Computed values

r2SCAN gives an O atom (bonded to 2 In and 1 Zn; 1.69 Å from the defect) at an O vacancy (charge +2; the missing O was bonded to 3 In and 1 Zn; nearest metals In at 2.2 Å, In at 2.4 Å, In at 2.8 Å, In at 3.3 Å and Zn at 3.5 Å) in low-density amorphous InGaZnO4 (5.53 g/cm³) (remark: not checked against measurements; a learned potential made the glass; includes a lasting rearrangement of the glass; without the cell's charged background, about 0.2 eV higher per unit of positive charge; with the core hole its sign may differ) an initial-state O 1s binding-energy shift (relative to its element's mean in the defect-free film) of -0.07 eV and an initial-state O 1s binding-energy shift (relative to the same atom without the defect) of 0.15 eV.